Computed values

r²SCAN with HSE06 band edges gives interstitial H in BiCuPdSe3 [P212121] (in the growth that favours it most) (remark: further charges may be stable) a formation energy with the Fermi level at midgap of 1.24 eV.